DFT results

crystal  symmetry  case  method  calculated widest gap near the Fermi level [eV]  calculated gap between filled and empty levels [eV]
β-potassium silanide  -  -  HISS  3.612  3.612
WSi₂O₆  C2/c  molybdenum dopant on a tungsten site, on 1 of 4 sublattice sites  HSE06 hybrid DFT  1.986  1.258